DFT results

compound & space group & functional & bulk modulus [GPa] \\
\hline
In$_3$PAsSb & P3m1 & PET-MAD-S 1.6+D3(BJ) (machine-learned potential) & 55 \\
CdZnO2 & Cmmm & PBEsol & 113 \\
Cs6TeSF2 & Fm-3m & RPBE & 15 \\
ordered PdSi$_{0.75}$Ge$_{0.25}$ & Pm & MACE-MPA-0 (machine-learned potential) & 134 \\